orthorhombic CoCuO4Ti [#74] by r2SCAN -> mass density 5.20 g cm⁻³, formation energy with respect to competing phases 127 meV per atom, cohesive energy 5.46 eV atom⁻¹
cubic Mn7O8 [#225] by r2SCAN -> largest atom-resolved magnetic moment 4.17 μ_B, net magnetization 0.21 T, FM stabilisation energy against the most favourable competing order -94 meV per magnetic atom
U2Ir2SnGe3 [Immm] by PBE -> mass density 12.36 g cm⁻³, formation energy with respect to competing phases 64 meV per atom, cohesive energy 5.59 eV atom⁻¹, total DOS at the Fermi energy 1.28 per eV per atom
δ-AlHO2 [#31] by HSE06 -> calculated electronic band gap 7.95 eV